DFT results

Compound; Symmetry; Case; Theory; Remark; Calculated bandgap energy [eV]; measured
MgCd2SSe2; Cmc21, #36; (0 1 0) facet, thickness t = 7.3 Å; DFT (PBEsol); -; 1.85; -
LaYFe2CGe2; Cm, #8; (0 1 0) facet, thickness t = 8.0 Å; r2SCAN meta-GGA; doubtful; 0.00; -
LiSb3O4Cl2; Amm2; (110) surface, 7.5 Å film; PBEsol+D3; -; 2.63; -
BaSrRhO3; C2/m, #12; (1 0 0) facet, thickness t = 6.5 Å; PBEsol+DMFT; -; 0.00; -
Ga3PAs2; -; film with its surfaces parallel to the (010) planes, ~10 Å thick ({10-10} of the parent hexagonal lattice); HSE06 hybrid DFT; -; 1.68; -
RuCoNi2; R-3m, #166; (10-10) facet, thickness t = 5.1 Å; r2SCAN meta-GGA; -; 0.00; -
KPtO6I; P312, #149; (11-20) facet, thickness t = 7.8 Å; r2SCAN meta-GGA; -; 1.09; -
LaCrAs2; -; film with its surfaces parallel to the (11-20) planes, film thickness ~8 Å, plane indexed on the ordered lattice; HSEsol; -; 0.00; -
LaCu2P2; P4/nmm; -; HSE06 hybrid DFT; -; 0.00; -
Rh2Pd3; R-3m, #166; (10-11) facet, thickness t = 9.4 Å; HSE03; -; 0.00; -
TaAl; I41/amd; (100) surface, 9.8 Å film; DFT (PBEsol); -; 0.00; bulk TaAl (phase not stated): band gap = 0 eV (metallic, no gap)
SrGeTeO6; P312, #149; (11-20) facet, thickness t = 10.2 Å; HSE12s; -; 3.95; -
Sn4BiTe5; I4/m, #87; (1 1 0) facet, thickness t = 7.0 Å; HSE06 hybrid DFT; -; 0.00; -
Sr2Sc2Bi2S; I4/mmm, #139; (1 0 0) facet, thickness t = 7.3 Å; HSE06 hybrid DFT; -; 0.00; -
Zr2PdH2; I4/mmm, #139; (1 0 0) facet, thickness t = 4.7 Å; HSE12s+SOC; -; 0.00; -
Pd2B; Pnnm, #58; (0 1 0) facet, thickness t = 7.6 Å; HSE06 hybrid DFT; -; 0.00; -